Computed values

| Formula | Space group | Functional | Result |
|---|---|---|---|
| tetragonal Y₃Au₂Ga | P4/mmm, No. 123 | BLYP | mean atomic volume 24.4 Å³/atom |
| cubic V₃P | Pm-3n, No. 223 | r²SCAN | D(E) averaged from about 0.2 eV below to about 0.2 eV above E_F 0.605 states/eV per atom |